HSE06 gives TiZrSr2O6 in #123 a theoretical bandgap energy of 3.9 eV.
PBEsol gives MoW2ZrN4 in #156 an electronic DOS in a window of about ±0.2 eV centered on the Fermi energy of 0.359 states/eV per atom.